Computed values

| compound | space group | case | theory | result |
|---|---|---|---|---|
| monoclinic Bi<sub>4</sub>Sb<sub>2</sub>SeTe<sub>8</sub> | Cm, no. 8 | two-dimensional structure, 1 monolayer | SevenNet-0+D3(BJ) (machine-learned potential) | heat of formation -0.15 eV per atom |
| trigonal HgCd<sub>2</sub>MgTe<sub>4</sub> | P3m1, no. 156 | neutral Te-site vacancy (next to 1 Hg and 3 Mg), supercell size: 32 atoms | r2SCAN meta-GGA | average nearest-neighbor outward relaxation at the defect site -0.211 Å; maximum atomic displacement in the host lattice 1.918 Å |
| cubic SnTiSr<sub>2</sub>O<sub>6</sub> | Fm-3m, no. 225 | - | SevenNet-l3i5 (machine-learned potential) | heat of formation -2.67 eV per atom |
| CaNiSb2 | P4/nmm | - | SevenNet-0 (machine-learned potential) | volume 23.4 Å³ per atom |